| Crystal | Case | Theory | Remark | Stable charge state q for any EF in the a-InGaZn4O7 gap [e] |
|---|---|---|---|---|
| O vacancy with 2 added F atoms near the amorphous Al2O3/amorphous InGaZn4O7 interface | a-Al2O3 side of interface 1, d = 0.1 Å | r²SCAN | one site in one model; shallow levels aren't counted | 0.00 |
| oxygen vacancy (V_O) close to the interface between amorphous HfO2 and amorphous InGaZn4O7 | a-HfO2 side, 5.4 Å from interface 1, site with 3 Hf nearest neighbors | HISS | one site in one model; shallow levels aren't counted; the defect moves or rebonds away from this site; a lower structure may be missing | 2 |